Calculated properties

Within r²SCAN, La2AlSn (P21/m) is found to have an elastic stiffness constant C46 of 11.9 GPa.

SrPt2GeSb (P21/m) was studied in r²SCAN (remark: elastically unstable), where its elastic stiffness constant C44 equals 17.8 GPa, its elastic stiffness constant C55 equals 38.6 GPa, its elastic stiffness constant C66 equals 4.2 GPa, its elastic stiffness constant C15 equals 7.7 GPa, its elastic stiffness constant C25 equals -10.6 GPa and its elastic stiffness constant C35 equals 3.2 GPa.

C10H14B2Cl4N2O4Pt (P-1) was studied in r2SCAN+rVV10, where its elastic stiffness constant C45 equals 6.3 GPa, its elastic stiffness constant C46 equals -6.5 GPa and its elastic stiffness constant C56 equals -7.0 GPa.

Y2AgSn (Amm2) was studied in r²SCAN, where its elastic stiffness constant C44 equals 30.0 GPa, its elastic stiffness constant C55 equals 47.0 GPa and its elastic stiffness constant C66 equals 58.9 GPa.